Calculated properties

formula; symmetry; case; theory; remark; result
MnCr3Ga4; P4/mmm; -; PET-OMat-S (machine-learned potential); -; "arithmetic mean of the Voigt and Reuss shear moduli 27.06 GPa; E_Hill 75.34 GPa; C11 129.0 GPa; C12 125.8 GPa; C13 98.25 GPa; C33 143.3 GPa"
Ag2InGaS4; P-3m1; -; DFT (PBEsol); -; "arithmetic mean of the Voigt and Reuss shear moduli 13.29 GPa; E_Hill 37.38 GPa; C11 80.89 GPa; C12 38.49 GPa; C13 45.91 GPa"
Mn2Ti2CSi2; I4/mmm; on the lattice of Mn2Zr2CSi2; r2SCAN meta-GGA; doubtful; "arithmetic mean of the Voigt and Reuss shear moduli 78.48 GPa; E_Hill 189.3 GPa; C11 274.4 GPa; C12 67.36 GPa; C13 24.01 GPa; C33 206.1 GPa"
Ag₂HgGeSe₂Te₂; P1, No. 1; -; PET-OMAD-S (machine-learned potential); -; "arithmetic mean of the Voigt and Reuss shear moduli 9.32 GPa; E_Hill 24.77 GPa; max. Γ phonon freq. (computed cell) 270.6 cm⁻¹; energy relative to the Fmm2 ordering 36.92 meV/atom; isotropic Poisson ratio (VRH) 0.328; longitudinal wave velocity of the polycrystalline aggregate 2.333 km/s"
ZnSn2HgSe4; P2/m; -; PET-OMat-S (machine-learned potential); -; "arithmetic mean of the Voigt and Reuss shear moduli 11.79 GPa; E_Hill 32.91 GPa; isotropic Poisson ratio (VRH) 0.396; longitudinal wave velocity of the polycrystalline aggregate 3.153 km/s; polycrystalline shear wave velocity 1.310 km/s; Debye temperature (elastic) 151.4 K"
CaIn₂GeO₆; R-3, No. 148; -; DFT (PBEsol); -; "arithmetic mean of the Voigt and Reuss shear moduli 59.91 GPa; E_Hill 150.3 GPa; C11 271.8 GPa; C12 102.5 GPa; C13 40.18 GPa"
Hf2ZrS4Se2; P-3m1; -; SevenNet-0+D3(BJ) (machine-learned potential); -; "arithmetic mean of the Voigt and Reuss shear moduli 22.69 GPa; E_Hill 57.26 GPa; C11 118.2 GPa; C12 35.66 GPa; C13 16.45 GPa; C33 41.04 GPa"
TiFePt₂; I4/mmm, No. 139; -; EAM (force field); -; "arithmetic mean of the Voigt and Reuss shear moduli 62.49 GPa; E_Hill 171.3 GPa; C11 261.4 GPa; C12 194.7 GPa; C13 199.0 GPa; C33 284.5 GPa"
Sc2ZnSb4; P-4m2; -; PET-MAD-S 1.6 (machine-learned potential); -; "arithmetic mean of the Voigt and Reuss shear moduli 28.16 GPa; E_Hill 73.34 GPa; C11 115.6 GPa; C12 60.72 GPa; C13 46.65 GPa; C33 60.23 GPa"
In₄Al₂Sb₃As₃; P-4m2, No. 115; lattice parameters set to In₄Ga₂Sb₃As₃ values; PET-MAD-S 1.6 (machine-learned potential); -; "arithmetic mean of the Voigt and Reuss shear moduli 25.75 GPa; E_Hill 66.39 GPa; C11 90.68 GPa; C12 24.86 GPa; C13 41.05 GPa; C33 77.18 GPa"
Rb2CdPb; Cmcm; on the lattice of Cs2CdPb; r2SCAN meta-GGA; -; "arithmetic mean of the Voigt and Reuss shear moduli 4.28 GPa; E_Hill 10.70 GPa; isotropic Poisson ratio (VRH) 0.249; longitudinal wave velocity of the polycrystalline aggregate 1.738 km/s; polycrystalline shear wave velocity 1.004 km/s"
ZnPb3Se2Te2; Cmmm; -; GFN1-xTB (tight binding); -; "arithmetic mean of the Voigt and Reuss shear moduli 26.95 GPa; E_Hill 72.38 GPa; isotropic Poisson ratio (VRH) 0.343; longitudinal wave velocity of the polycrystalline aggregate 3.659 km/s; polycrystalline shear wave velocity 1.788 km/s; Debye temperature (elastic) 199.1 K"
Mg₂Cd₂ZnS₅; P1, No. 1; P1 ordering, 60% unlike pairs; PET-OMAD-S+D3(BJ) (machine-learned potential); -; "arithmetic mean of the Voigt and Reuss shear moduli 18.31 GPa; E_Hill 50.22 GPa; max. Γ phonon freq. (computed cell) 371.3 cm⁻¹; energy relative to the Cm ordering -1.919 meV/atom; isotropic Poisson ratio (VRH) 0.372; longitudinal wave velocity of the polycrystalline aggregate 4.878 km/s"
MgAlInGeO6; R3; -; MACE-MPA-0 (machine-learned potential); -; "arithmetic mean of the Voigt and Reuss shear moduli 87.90 GPa; E_Hill 224.6 GPa; C11 321.6 GPa; C12 125.6 GPa; C13 86.63 GPa; C33 281.5 GPa"
W₄NbMo₅; P4/mmm, No. 123; -; PET-OMat-S (machine-learned potential); -; "arithmetic mean of the Voigt and Reuss shear moduli 121.0 GPa; E_Hill 314.2 GPa; C11 454.1 GPa; C12 165.5 GPa; C13 163.0 GPa; C33 449.1 GPa"
Co₅Ni₂Ge₄; P3m1, No. 156; -; MACE-MPA-0 (machine-learned potential); -; "arithmetic mean of the Voigt and Reuss shear moduli 57.51 GPa; E_Hill 154.4 GPa; C11 264.7 GPa; C12 161.6 GPa; C13 91.49 GPa; C33 259.4 GPa"
ScHf₃C₂Te₂; P-6m2, No. 187; -; PET-MAD-S 1.6 (machine-learned potential); -; "arithmetic mean of the Voigt and Reuss shear moduli 99.03 GPa; E_Hill 236.4 GPa; max. Γ phonon freq. (computed cell) 539.6 cm⁻¹; energy relative to the P3m1 ordering 0.796 meV/atom; isotropic Poisson ratio (VRH) 0.194; longitudinal wave velocity of the polycrystalline aggregate 5.066 km/s"
Sr2ScNbO6; Fm-3m; -; DFT (PBEsol); -; "arithmetic mean of the Voigt and Reuss shear moduli 97.14 GPa; E_Hill 243.4 GPa; C11 329.1 GPa; C12 81.50 GPa; C44 82.53 GPa"
WCo; Pm-3m; -; EAM (force field); not the ground state; "arithmetic mean of the Voigt and Reuss shear moduli 93.09 GPa; E_Hill 249.6 GPa; C11 338.9 GPa; C12 222.0 GPa; C44 127.2 GPa; isotropic Poisson ratio (VRH) 0.341"
Ti₂CdCl₄; C2/m, No. 12; -; DFT (PBEsol); -; "arithmetic mean of the Voigt and Reuss shear moduli 10.60 GPa; E_Hill 26.70 GPa; isotropic Poisson ratio (VRH) 0.260; longitudinal wave velocity of the polycrystalline aggregate 3.069 km/s; polycrystalline shear wave velocity 1.748 km/s; Debye temperature (elastic) 200.7 K"
Mg₃Cd₃S₄Se₂; P3m1, No. 156; -; r2SCAN meta-GGA; -; "arithmetic mean of the Voigt and Reuss shear moduli 17.74 GPa; E_Hill 48.19 GPa; C11 81.97 GPa; C12 47.54 GPa; C13 40.77 GPa"
BeZnSiGeAs₄; P1, No. 1; -; SevenNet-0+D3(BJ) (machine-learned potential); -; "arithmetic mean of the Voigt and Reuss shear moduli 17.86 GPa; E_Hill 49.07 GPa; max. Γ phonon freq. (computed cell) 463.6 cm⁻¹; energy relative to the I-4 ordering 0.229 meV/atom; isotropic Poisson ratio (VRH) 0.374; longitudinal wave velocity of the polycrystalline aggregate 4.280 km/s"
KScTe₂; P6₃/mmc, No. 194; -; SevenNet-0 (machine-learned potential); -; "arithmetic mean of the Voigt and Reuss shear moduli 11.29 GPa; E_Hill 29.30 GPa; C11 41.68 GPa; C12 17.49 GPa; C13 16.66 GPa; C33 33.91 GPa"
Li₂BaSiO₄; I-42m, No. 121; -; rigid-ion Morse (force field); -; "arithmetic mean of the Voigt and Reuss shear moduli 36.66 GPa; E_Hill 95.68 GPa; C11 134.8 GPa; C12 82.09 GPa; C13 44.56 GPa; C33 129.3 GPa"